DFT results

crystal  symmetry  system  method  result
Al₃V₃N₈  P6̄  shear strain of +0.75% between the [11̄00] and [0001] directions  LDA  E(ε) − E(0) 0.095 meV/atom; shear stress τ 0.324 GPa
Ag₂TaNbO₆  R3  (0001) plane strained biaxially by +3%  PBE  E(ε) − E(0) 14.88 meV/atom; average in-plane stress (tensile positive) 6.000 GPa
Mg₂Al₅  I4/mmm  under uniaxial strain of +2.4% in the [110] direction  MEAM (force field)  E(ε) − E(0) 1.686 meV/atom; tension-positive uniaxial stress 1.232 GPa
TaVO₅  Pnma  (001) plane strained biaxially by -2.4%  r²SCAN  E(ε) − E(0) 10.63 meV/atom; average in-plane stress (tensile positive) -4.183 GPa